| compound | symmetry | method | result |
|---|---|---|---|
| CsRb2As | Fm-3m | SCAN+rVV10 | computed bandgap energy 1.2 eV |
| Zn3PdCa2 | R-3m | MACE-MPA-0 (machine-learned potential) | E_f -0.4 eV/atom |